Within DD-PBE0 on HSE06 geometries, the (V(O) + Sc(Zr)) complex in m-ZrO2 (charge 0, spin 1/2, on the O site with 3 Zr at a mean 2.09 Å, about C1 symmetry, nucleus: Zr with 6 O at 2.04 to 2.26 Å, with the most spin) is found to have an integrated spin magnetization in the atom's Voronoi volume of 0.312 electrons.
Vanadium (V, which isn't a vacancy) on Si's site next to interstitial C in 4H-SiC (P63mc) (4H polytype, charge 0, spin 1/2, on the quasi-cubic site of Si, about Cs symmetry, nucleus: C with 1 C at 1.34 Å, 2 Si at 1.85 Å and 1 V at 2.04 Å, 2.04 Å from the atom with the most spin) was studied in r²SCAN on HSE06 geometries, where its integrated spin magnetization in the atom's Voronoi volume equals 0.034 electrons.
Within r²SCAN on HSE06 geometries, the (O(C) + Mg(C)) complex in cubic diamond (C) (charge 0, spin 1, about Cs symmetry, nucleus: C with 4 C at 1.53 to 1.55 Å, 2.32 Å from the atom with the most spin, mean of 2 alike) (remark: the ground state is unsure) is found to have an integrated spin magnetization in the atom's Voronoi volume of 0.044 electrons.
Within PBEsol on HSE06 geometries, the (Si(Hf) + Si(Hf)) complex in zircon-type HfSiO4 (charge +2, spin 1, about C1 symmetry, nucleus: Hf with 8 O at 2.08 to 2.33 Å, 4.01 Å from the atom with the most spin) is found to have an integrated spin magnetization in the atom's Voronoi volume of -0.009 electrons.
Zr on Al's site next to a vacancy of Al in wurtzite AlN (P63mc) (charge -1, spin 1/2, about C1 symmetry, nucleus: Al with 4 N at 1.86 to 1.89 Å, 1.89 Å from the atom with the most spin) was studied in DD-PBE0 on HSE06 geometries, where its integrated spin magnetization in the atom's Voronoi volume equals 0.003 electrons.
Within r²SCAN on HSE06 geometries, W(Hf) in ZrHfO4 (Pc) (polar orthorhombic phase, Hf and Zr in alternate (001) planes, charge -1, spin 3/2, about C1 symmetry, nucleus: O with 1 Hf at 2.03 Å and 2 Zr at 2.03 to 2.14 Å, 2.8 Å from the atom with the most spin) is found to have an integrated spin magnetization in the atom's Voronoi volume of 0.038 electrons.
Within HSE06, Sc on Si's site in Si2N2O (Cmc21) (charge +1, spin 1, about C1 symmetry, nucleus: Sc with 1 O at 1.85 Å and 4 N at 1.97 to 2.87 Å, part of the defect, 2.17 Å from the atom with the most spin) is found to have an integrated spin magnetization in the atom's Voronoi volume of -0.009 electrons, an atomic s spin population ρ_s (PAW sphere) of -0.003 electrons, a net p-electron spin within the atom's projector augmented-wave sphere of -0.003 electrons and an integrated d spin density inside the atomic PAW sphere of -0.014 electrons.
Within HSE06, Cr(Ge) in Ge (at the measured lattice, charge -1, spin 3/2, about C3v symmetry, nucleus: Ge with 4 Ge at 2.45 to 2.46 Å, 3.97 Å from the atom with the most spin, mean of 6 alike) (remark: may be spin-contaminated; sensitive to the k-mesh) is found to have an integrated spin magnetization in the atom's Voronoi volume of -0.018 electrons, an atomic s spin population ρ_s (PAW sphere) of 0.001 electrons, a net p-electron spin within the atom's projector augmented-wave sphere of -0.008 electrons and an integrated d spin density inside the atomic PAW sphere of -0.002 electrons.
Os(Hf) in monoclinic HfO2 (P21/c) (charge +2, spin 1, about C1 symmetry, nucleus: Os with 7 O at 1.88 to 2.09 Å, part of the defect and with the most spin) was studied in r²SCAN on HSE06 geometries, where its integrated spin magnetization in the atom's Voronoi volume equals 1.269 electrons.
A vacancy of P next to interstitial H in zinc-blende GaP (F-43m) (charge -1, spin 1/2, about Cs symmetry, nucleus: Ga with 1 H at 2.29 Å and 3 P at 2.39 to 2.40 Å, with the most spin) was studied in HSE06, where its integrated spin magnetization in the atom's Voronoi volume equals 0.352 electrons, its atomic s spin population ρ_s (PAW sphere) equals 0.152 electrons, its net p-electron spin within the atom's projector augmented-wave sphere equals 0.182 electrons and its integrated d spin density inside the atomic PAW sphere equals -0.001 electrons.
Within DD-PBE0 on HSE06 geometries, Ag(Si) in zinc blende SiGe (an ordered alloy, charge +1, spin 1, about Cs symmetry, nucleus: Si with 4 Ge at 2.40 Å, 5.97 Å from the atom with the most spin, mean of 4 alike) is found to have an integrated spin magnetization in the atom's Voronoi volume of 0.018 electrons.
Within DD-PBE0 on HSE06 geometries, Rh(i) in Si (charge +1, spin 1, about Td symmetry, nucleus: Si with 4 Si at 2.36 Å, 6.08 Å from the atom with the most spin, mean of 24 alike) is found to have an integrated spin magnetization in the atom's Voronoi volume of 0.006 electrons.